- Nb2CN(10-10) surface (R-3m, no. 166), 5.4 Å film: PET-OMat-S (machine-learned potential) surface energy γ 2.45 J/m^2
- rhombohedral GeTe(11-20) surface, 4.2 Å film: r2SCAN meta-GGA (remark: doubtful: it includes the strain energy of another functional's geometry) surface energy γ 0.21 J/m^2